At the PBE level, Mg2PdAg [P4/mmm] (+3.6% biaxial strain in the (110) plane) shows a strain normal to the (110) plane of -2.930 %.
According to SevenNet-l3i5 (machine-learned potential), MoZrBa$_2$O$_6$ [Fm$\bar{3}$m, cubic] (uniaxial strain ε = -1.2% along [111]) has a volume of 14.7 Å³ per atom.
According to PW91, Na2Mg2SiSe [Pmm2] has a density of states within about 0.2 eV of the Fermi level of 0.170 states/eV per atom.
According to SevenNet-l3i5 (machine-learned potential), TiZrMg$_4$O$_8$ [C2/m, monoclinic] has an energy of formation of -2.88 eV per atom.
According to PBEsol, WSiC$_2$ [P3m1, trigonal] has an elastic Debye temperature of 532.0 K.
At the r2SCAN level, Ni6BSi2 [P-62m] shows an energy of formation of -0.46 eV per atom.
According to PBEsol, NaCu3S2 [C2/m] (remark: doubtful) has a lattice constant c of 8.034 Å.
At the PBEsol level, Al$_2$CuNi [P4/mmm, tetragonal] shows a density of states within about 0.2 eV of the Fermi level of 0.231 states/eV per atom and a mean Fermi velocity of 8.868 10⁵ m/s.
At the LAK level, RuSrBaO$_4$ [I4mm, tetragonal] ((001) in-plane biaxial strain of -4.5%) shows a density of states within about 0.2 eV of the Fermi level of 0.379 states/eV per atom.
At the HSE06@PBE level, Al$_6$P$_5$As [Cm, monoclinic] shows a calculated smallest direct gap of 1.288 eV.
According to HSE06, SnHfO$_4$ [Cmmm, orthorhombic] (under biaxial strain of +3% in the (001) plane, other dimensions fixed) has a calculated smallest direct gap of 3.401 eV.
According to HSE06@PBE, an ultrathin sheet of GaInS$_2$ (in-plane ε$_{xx}$ = ε$_{yy}$ = +1.5%) (remark: doubtful) has an ionization potential of 6.95 eV.
At the PET-MAD-S 1.6 (machine-learned potential) level, cubic spinel zinc gallate (uniaxial strain ε = +2.4% along [111]) shows a volume of 10.4 Å³ per atom.
At the SevenNet-0+D3(BJ) (machine-learned potential) level, an ultrathin sheet of molybdenum diselenide (MoSe$_2$) (lattice fixed to that of MoS$_2$) (remark: without LO-TO splitting) shows a top optical phonon of 334 cm⁻¹.
At the PBE level, In$_2$CN [P4/mmm, tetragonal] shows a density of states within about 0.2 eV of the Fermi level of 0.479 states/eV per atom and a mean Fermi velocity of 4.951 10⁵ m/s.
According to r2SCAN, cubic SrSnO3 [Pm-3m] (on the lattice of BaSnO3) has a calculated band gap of 1.35 eV. Experiment gives unstrained SrSnO3 (Pnma) a band gap of 4.0 eV (approximate value).